Simulation summary

compound & system & theory & remark & result \\
\hline
WClF$_{5}$ + HCl → WCl$_{2}$F$_{4}$ + HF (gas-phase protonolysis) & - & ωB97M-V//ωB97X-D3(BJ) & this method missed its lab check on activation energies & activation enthalpy at 298 K (from separated reactants, singlet path) 103.0 kJ/mol \\
ReF$_{6}$ + HCOOH → Re(HCOO)F$_{5}$ + HF (gas-phase protonolysis) & - & r²SCAN-D4//ωB97X-D3(BJ) & the same calculation in ωB97M-V missed its lab check on activation energies; strong spin-orbit coupling is left out & activation enthalpy at 298 K (from separated reactants, doublet path) 32.5 kJ/mol \\
abstraction reaction CuI(g) + SiCl$_{3}$(g) → Cu(g) + SiCl$_{3}$I(g) & - & CCSD(T)//ωB97X-D3(BJ) & the same calculation in ωB97M-V missed its lab check on activation energies; the saddle lies below the separated products; its basis overbinds saddles with such heavy atoms, so the barrier is probably too low & activation enthalpy at 298 K (from separated reactants, doublet path) -33.8 kJ/mol \\
SiH(CH$_{3}$)(OCH$_{3}$)$_{2}$ + CH$_{3}$OH → SiH(OCH$_{3}$)$_{3}$ + CH$_{4}$ (gas-phase protonolysis) & - & PBE0-D3(BJ)//ωB97X-D3(BJ) & the same calculation in ωB97M-V missed its lab check on activation energies & activation enthalpy at 298 K (from separated reactants, singlet path) 141.1 kJ/mol \\
gas-phase protolysis Ir(CH2CHCHCH2)Cp + HCl → Ir(CH2CHCHCH2)Cl + CpH & - & PW6B95-D3(BJ)//ωB97X-D3(BJ) & the same calculation in ωB97M-V missed its lab check on activation energies & activation enthalpy at 298 K (from separated reactants, singlet path) 116.1 kJ/mol \\
gas-phase reaction Hf(N(CH3)2)3Cp + cyclo[NHSiH2NHSiH2] → Hf(NHSiH2NHSiH2(cyclo[CHCHCHCHCH]))(N(CH3)2)3 & second reactant: a molecular model of a silazane ring of two Si; surface modeled: silicon nitride & ωB97M-V//ωB97X-D3(BJ) & not checked against measurements; another of the model's groups binds in the highest saddle, which may lie too low; a structure keeps a stray imaginary mode; part of the path wasn't followed, so the barrier may be higher & activation enthalpy at 298 K (from separated reactants, singlet path) 66.2 kJ/mol \\
BBrI$_{2}$ + HI → BI$_{3}$ + HBr (gas-phase protonolysis) & - & r²SCAN-D4//ωB97X-D3(BJ) & the same calculation in ωB97M-V missed its lab check on activation energies & activation enthalpy at 298 K (from separated reactants, singlet path) 74.0 kJ/mol \\
gas-phase ligand exchange PtH(MeCp)(CH3)2 + BH3 → PtH2(MeCp)(CH3) + BH2CH3 & - & PW6B95-D3(BJ)//ωB97X-D3(BJ) & not checked against measurements; a lower saddle may exist & activation enthalpy at 298 K (from separated reactants, singlet path) 58.4 kJ/mol \\
the gas-phase ligand exchange GeCl4 + BBr3 → GeBrCl3 + BBr2Cl & - & r²SCAN-D4//ωB97X-D3(BJ) & not checked against measurements & activation enthalpy at 298 K (from separated reactants, singlet path) 100.5 kJ/mol \\
gas-phase oxidative addition MoCp2 + GeH4 → MoH(GeH3)Cp2 & - & PW6B95-D3(BJ)//ωB97X-D3(BJ) & the same calculation in ωB97M-V missed its lab check on activation energies & activation enthalpy at 298 K (from separated reactants, triplet path) 35.5 kJ/mol \\
gas-phase reaction HfCpCl3 + cyclo[OSiH2OSiH2OSiH2] → Hf(OSiH2OSiH2OSiH2(cyclo[CHCHCHCHCH]))Cl3 & second reactant: a molecular model of a siloxane ring of three Si; surface modeled: silica & PBE0-D3(BJ)//ωB97X-D3(BJ) & not checked against measurements; another of the model's groups binds in the highest saddle, which may lie too low & activation enthalpy at 298 K (from separated reactants, singlet path) 135.9 kJ/mol \\
gas-phase reaction HfCp2Cl2 + cyclo[CH2SiH2CH2SiH2] → Hf(CH2SiH2CH2SiH2Cl)Cp2Cl & second reactant: a molecular model of a carbosilane ring of two Si; surface modeled: a low-k organosilicate & ωB97M-V//ωB97X-D3(BJ) & not checked against measurements; another of the model's groups binds in the highest saddle, which may lie too low & activation enthalpy at 298 K (from separated reactants, singlet path) 132.5 kJ/mol \\